HSE06 predicts that rhombohedral Cd2ScSbO6 (No. 146) has a volume of 12.8 Å³ per atom. PBEsol predicts that hexagonal thallium arsenide (Tl2As) (No. 189) has a volume of 26.5 Å³ per atom. Boltzmann equation in r2SCAN predicts that InF3 (R-3c) (temperature: 300) has a mean κ_lat at T = 300 K obtained by solving the phonon Boltzmann equation with r2SCAN force constants of 4.91 W/(m·K). r²SCAN gives chalcopyrite lithium aluminum telluride a volume of 30.2 Å³ per atom.